the transition state for the gas-phase protolysis reaction WO(CH3O)F3 + CH3OH → WO(CH3O)2F2 + HF (singlet pathway) was studied in ωB97X-D3(BJ), where its d(W–F) of the breaking bond equals 2.27 angstrom, its MBO of the breaking W–F bond equals 0.35, its d(H–O) of the breaking bond equals 1.22 angstrom, its MBO of the breaking H–O bond equals 0.46, its incipient W–O bond distance equals 2.03 angstrom and its W–O Mayer bond order (forming bond) equals 0.70.
WH(O)F3 + SiH4 → WH2(O)F2 + SiH3F (gas-phase ligand exchange) was studied in ωB97X-D3(BJ), where its length of the reacting W–F bond in the first reactant equals 1.85 angstrom, its MBO(W–F) for the reacting bond in the first reactant equals 1.03, its first reactant's Hirshfeld charge on tungsten equals 0.90 e, its r(Si-H) for the reacting bond of reactant 2 equals 1.48 angstrom, its Mayer bond order (MBO) of the reactive Si–H bond in the second reactant equals 0.96 and its Hirshfeld partial charge on the Si atom of the second reactant equals 0.29 e.
Within ωB97X-D3(BJ), the post-reactive complex for WOF4 + SiH2I2 → WOF3I + SiH2FI (ligand exchange, gas phase) (multiplicity = 1) is found to have a length of the W–F bond that is cleaved in the reaction of 2.47 angstrom, a Mayer bond index of the W-F bond that the reaction cleaves of 0.12, a length of the Si–I bond that is cleaved in the reaction of 3.59 angstrom, a Mayer bond index of the Si-I bond that the reaction cleaves of 0.05, a d(W–I) for the bond formed by the reaction of 2.65 angstrom and a MBO(W–I) for the bond formed during the reaction of 1.04.
WOF4 + SiHCl → WO(SiHClF)F3 (insertion, gas phase) was studied in ωB97X-D3(BJ), where its tungsten–fluorine distance across the broken bond in the product equals 3.51 angstrom, its MBO(W···F) for the cleaved bond in the product equals 0.00, its length of the newly formed W–Si bond in the product equals 2.55 angstrom, its product Mayer bond order for the newly created W–Si bond equals 0.88, its length of the newly formed Si–F bond in the product equals 1.59 angstrom and its product Mayer bond order for the newly created Si–F bond equals 1.14.
the gas-phase conversion of WH2F4 to WH3F3 via protonolysis by H2 with release of HF was studied in ωB97X-D3(BJ), where its length of the reacting W–F bond in the first reactant equals 1.86 angstrom, its MBO(W–F) for the reacting bond in the first reactant equals 1.04, its first reactant's Hirshfeld charge on tungsten equals 0.83 e, its reactive hydrogen–hydrogen bond length in the second reactant equals 0.76 angstrom and its MBO of the reacting H–H bond in reactant 2 equals 1.00.